At the PBEsol level, Zr2NbN3 (P-3m1) (+3.6% equibiaxial strain in (11-20)) shows a mean density of states in a window of roughly ±0.2 eV centred on EF of 0.398 states/eV per atom.

According to PBE, PbSiGe2 (P3m1) (with the lattice vectors of SnSiGe2) has a mean density of states in a window of roughly ±0.2 eV centred on EF of 0.206 states/eV per atom and a mean carrier speed at the Fermi energy of 4.134 10⁵ m/s.

At the PBE level, SnGe (Pmma) (uniaxially strained by -1.6% along [100]) (remark: doubtful) shows a mean density of states in a window of roughly ±0.2 eV centred on EF of 0.089 states/eV per atom.

According to PBE+D3, Lu2AsBi (R-3m) has a mean density of states in a window of roughly ±0.2 eV centred on EF of 0.179 states/eV per atom, a mean carrier speed at the Fermi energy of 6.947 10⁵ m/s, a polycrystalline shear modulus in the Voigt-Reuss-Hill approximation of 43.16 GPa, a Hill-averaged Young's modulus of 106.9 GPa, a C11 of 118.1 GPa and a C12 of 32.83 GPa.